DFT results

formula & symmetry & theory & remark & minimum pair distance r_min around Ba sites [Å] \\
\hline
BaO2 & Pnma & r²SCAN & doubtful & 2.505 \\